First-principles data

eta2-CuAl(313̄) surface by r²SCAN (remark: on (31−3), with the saddle 0.13 eV below the gas) => NH₃ dissociation barrier starting from the gas-phase molecule at the r2SCAN level 0.00 eV
orthorhombic Au3 In5 La2(100) surface (#36) by r²SCAN (remark: on (100), N next to La, H to In and La) => NH₃ dissociation barrier starting from the gas-phase molecule at the r2SCAN level 0.02 eV, r²SCAN barrier height ΔE‡ for dissociating adsorbed NH₃ 1.06 eV, r²SCAN transition state energy for dissociative chemisorption of NH₃ 0.015 eV, r2SCAN dissociative adsorption energy of NH₃ (adjacent fragments) -1.18 eV
Zr9Mo4B (P63/mmc), (10-10) surface by r²SCAN (remark: on the first side of (10−10), with the saddle 0.62 eV below the gas) => NH₃ dissociation barrier starting from the gas-phase molecule at the r2SCAN level 0.00 eV
Sc2Ge (Pnma), (101) surface by r²SCAN (remark: on (101), with the saddle 0.56 eV below the gas) => NH₃ dissociation barrier starting from the gas-phase molecule at the r2SCAN level 0.00 eV